crystal; space group; theory; remark; result
TiTa2Mn; No. 123; SevenNet-l3i5 (machine-learned potential); -; E_f -0.09 eV per atom
NiSnO3; R-3; DFT-r2SCAN; -; E_f -1.53 eV per atom
Pd3Ag2AuO6; No. 10; MACE-MPA-0 (machine-learned potential); -; E_f -0.43 eV per atom
Co3NiGeSi3; R3; DFT-PBEsol; without LO-TO splitting; maximum zone-center phonon frequency (no LO-TO splitting) 418 1/cm